Q: What does scalar-relativistic r2SCAN give for an isolated neutral S–Zr atom pair (collision: head-on, energy: CM frame, electronic state: lowest found) (remark: not checked against measurements)?
A: The distance of closest approach (at 300 eV) is 0.782 Å, the distance of closest approach (at 1000 eV) is 0.532 Å and the distance of closest approach (at 3000 eV) is 0.3604 Å.

Q: What does r2SCAN+rVV10 give for an inhibitor layer of benzoic acid (bound by PhCOOH + OH* → C7H5O2* + H2O) on methylated a-SiO$_2$ slab modeling SiOCH, bearing 2.8 Si-CH$_3$ groups and 1.4 OH groups per nm² (1.45 nm² of surface per supercell) (remark: this method missed its lab check on layers' densities and losses; another form might fill its gaps; one patch of a glass that a learned potential made; the slab may have a lower form; this layer may not form)?
A: The saturation coverage (until sites run out or further molecules gain over 0.6 eV less than the first) is 0.7 molecules per nm².

Q: What does r2SCAN+rVV10 give for one K atom on free-standing monolayer 1H-MoS2 with Re in place of one Mo (remark: this method missed its lab check)?
A: The binding energy (at its deepest site, against the free atom, positive if bound) is 2.13 eV, the energy relative to the free atom (at the transition state for passing through) is 8.25 eV, the energy relative to bulk K (at its deepest site) is -1.21 eV, the energy relative to bulk K (at the transition state for passing through) is 9.17 eV, the energy relative to an adatom on the pristine sheet (at its deepest site) is -0.19 eV and the energy relative to an adatom on the pristine sheet (at the transition state for passing through) is 10.19 eV.

Task: estimate the harmonic transition-state theory on rev-vdW-DF2 result for the reaction Ru(chd)(CO)3* → Ru(cyclo[CH2CHCHCHCHCH])(CO)3* + H* on Ru(0001) (chd: 1,3-cyclohexadiene) (remark: this method missed its lab check on barriers).
Answer: log10 of the forward rate constant in s⁻¹ (200 °C) 10.2, log10 of the forward rate constant in s⁻¹ (300 °C) 10.9, log10 of the forward rate constant in s⁻¹ (400 °C) 11.4, log10 of the backward rate constant in s⁻¹ (300 °C, per site at unit coverages) 5.2 and log10 of the reaction probability per collision from the gas (300 °C) 0.0

Q: What does rev-vdW-DF2 give for the band of the torsion of SiH bonded to Ge (mixed with the bend of H bonded to two Si; one mode per cell) at the reacting site after the step SiH2Cl* → SiH* + HCl(g) (at two bonded surface atoms (Ge-SiH2Cl and Ge-H)) on otherwise H-covered Si(110) (1.3 nm² cell) (remark: the product may have lower forms)?
A: The harmonic wavenumber is 520 cm-1.

Q: What does r2SCAN+rVV10//rev-vdW-DF2 give for the reaction SiClN(C(CH3)(NCH(CH3)2))(CH(CH3)2)* → SiN(C(CH3)(NCH(CH3)2))(CH(CH3)2)* + Cl* on Ni-terminated δ-Ni2Si(100) (axes b < a < c) (remark: the same calculation in rev-vdW-DF2 missed its lab check)?
A: The activation barrier from the adsorbed reactant is 0.21 eV.

Task: estimate the r2SCAN-D4//ωB97X-D3(BJ) result for the electron-induced dipolar dissociation of gaseous HfCl$_3$(NC$_4$H$_8$) into Cl⁻ and HfCl$_2$(NC$_4$H$_8$)⁺ (ligand: pyrrolidino) (remark: not checked against measurements).
Answer: thermochemical threshold energy at 0 K 8.44 eV

Task: estimate the ωB97M-V//ωB97X-D3(BJ) result for the gas-phase dissociation SnMe2(NMe2)⁺ → SnMe2 + NMe2⁺ (remark: not checked against measurements; a ground state's spin is unsure; the ion is taken intact, though it has a lower isomer).
Answer: dissociation energy at 0 K 4.35 eV